| compound | symmetry | system | method | ionization potential (IP) [eV] |
|---|---|---|---|---|
| CdHg2SeTe2 | Imm2 | (100) surface, 6.8 Å film | r2SCAN | 5.3 |